{"formula": "Ti2WO6", "sg": "P-31m", "case": "(10-11) surface, ending in O over O and Ti", "xc": "DFT-r2SCAN", "tensile surface stress τ averaged over in-plane directions [N/m]": 0.2}
{"formula": "Zr4N", "sg": "Cmce", "case": "(110) surface, ending in half a plane of N over 2 Zr", "xc": "DFT-r2SCAN", "tensile surface stress τ averaged over in-plane directions [N/m]": 1.3}
{"formula": "CaSb2", "sg": "P21/m", "case": "(001) surface, ending in Sb over Ca", "xc": "r²SCAN+rVV10", "tensile surface stress τ averaged over in-plane directions [N/m]": -1.1}
{"formula": "tetragonal YbNi2B2C (1 1 2) surface", "sg": "I4/mmm, no. 139", "case": "B termination above YbNi2C", "xc": "DFT-r2SCAN", "tensile surface stress τ averaged over in-plane directions [N/m]": 1.4}
{"formula": "tetragonal CuMnFeS4 (1 1 0) surface", "sg": "P4122, no. 91", "case": "a half-occupied layer of Cu termination above Mn2Fe2S8", "xc": "DFT-r2SCAN", "tensile surface stress τ averaged over in-plane directions [N/m]": 1.3}
{"formula": "C2H3KS3", "sg": "P21/c", "case": "(001) surface, ending in S over H", "xc": "r²SCAN+rVV10", "tensile surface stress τ averaged over in-plane directions [N/m]": 0.1}
{"formula": "monoclinic Mg5CoO6 (1 0 -1) surface", "sg": "C2/m, no. 12", "case": "Mg5CoO6 termination above Mg5CoO6", "xc": "r²SCAN+U", "tensile surface stress τ averaged over in-plane directions [N/m]": 3.6}
{"formula": "LaGa2", "sg": "P6/mmm", "case": "(10-10) surface, ending in half a plane of La over Ga", "xc": "DFT-r2SCAN", "tensile surface stress τ averaged over in-plane directions [N/m]": 0.3}
{"formula": "CuAl3As2Se2", "sg": "P-4m2", "case": "(001) surface, ending in half a plane of Cu over Se", "xc": "DFT-r2SCAN", "tensile surface stress τ averaged over in-plane directions [N/m]": 0.0}
{"formula": "NpPt", "sg": "Cmcm", "case": "(110) surface, ending in Np over Pt", "xc": "DFT-r2SCAN", "tensile surface stress τ averaged over in-plane directions [N/m]": 1.4}
{"formula": "tetragonal Mn5Si2 (1 1 0) surface", "sg": "P41212, no. 92", "case": "Mn8Si2 termination above Mn", "xc": "DFT-r2SCAN", "tensile surface stress τ averaged over in-plane directions [N/m]": 0.7}
{"formula": "Sr4Pd5P5", "sg": "Cmcm", "case": "(152) surface, ending in 2 P over 2 P and PdP", "xc": "DFT-r2SCAN", "tensile surface stress τ averaged over in-plane directions [N/m]": 0.5}
{"formula": "cubic YMgAu2 (1 0 0) surface", "sg": "Fm-3m, no. 225", "case": "a half-occupied layer of Au termination above YMg", "xc": "DFT-r2SCAN", "tensile surface stress τ averaged over in-plane directions [N/m]": 0.3}
{"formula": "monoclinic Sr2YRhO6 (1 0 -1) surface", "sg": "P21/c, no. 14", "case": "O termination above O and O", "xc": "DFT-r2SCAN", "tensile surface stress τ averaged over in-plane directions [N/m]": -0.6}
{"formula": "monoclinic Hf2Nb2C3 (2 0 -1) surface", "sg": "C2/m, no. 12", "case": "Hf termination above C", "xc": "DFT-r2SCAN", "tensile surface stress τ averaged over in-plane directions [N/m]": -1.2}
{"formula": "α-MoB2 (10-11) surface", "case": "B termination above Mo", "xc": "DFT-r2SCAN", "tensile surface stress τ averaged over in-plane directions [N/m]": 5.1}